First-principles data

Q: What does RPBE//rev-vdW-DF2 give for the reaction TiCpCl3* → Ti(cyclo[CCHCHCHCH])Cl3* + H* on Si-terminated TiSi(210) (axes b < c < a) (remark: this method puts whole depositions too far uphill; a bond is so stretched that an adsorbate may be little more than its pieces)?
A: The Δ_rE for separately adsorbed species is 0.26 eV.

Task: estimate the rev-vdW-DF2//r2SCAN+rVV10 result for the reaction Ru(chd)(CO)3 → Ru(chd)(CO)2* + CO* (Ru(chd)(CO)3 = tricarbonyl(1,3-cyclohexadiene)ruthenium) at a full inhibitor layer of 3-hexyne (bound by hexyne → C6H9* + ½ H2; 3.2 per nm²), less one molecule per cell, on bare Ru(0001) surface (A = 1.57 nm² per cell) (remark: not checked against measurements; other bonds change too; the inhibitors move aside, over an unknown barrier).
Answer: adsorbed-product state energy with respect to the isolated reactants -2.01 eV

Task: estimate the rev-vdW-DF2 result for *SiCH3 → *CH3 + *Si over W(110) (remark: not checked against measurements).
Answer: Δ_rE for separately adsorbed species 0.00 eV

Task: estimate the rev-vdW-DF2 result for the reaction C6H6* → cyclo[CCHCHCHCHCH]* + H* on Al-terminated Al3Ti(110) (remark: not checked against measurements).
Answer: Δ_rE for separately adsorbed species 0.46 eV